Computed values

DFT-HSE06 predicts that Ni4TiGeO8 (F-43m) has an E (HSE06) of 218 GPa, a shear modulus of 82.7 GPa, an elastic bulk modulus of 200 GPa and a G_min of 73.5 GPa.

DFT-HSE06 predicts that Ca4H6O (P6_3mc) has an E (HSE06) of 47 GPa, a modulus of rigidity from HSE06 of 18 GPa, a bulk modulus K at the HSE06 level of 42 GPa and a specific modulus of elasticity of 24.0 GPa cm³/g.

DFT-HSE06 gives Rb2Cu2Cl5 (Pnma) an E (HSE06) of 10 GPa, a modulus of rigidity from HSE06 of 4 GPa and an elastic bulk modulus of 4.63 GPa.

DFT-HSE06 gives Mg4VO5 (C2/m) an E (HSE06) of 307 GPa, a modulus of rigidity from HSE06 of 128 GPa, a bulk modulus K at the HSE06 level of 171 GPa and an acoustic impedance of 37.06 MRayl.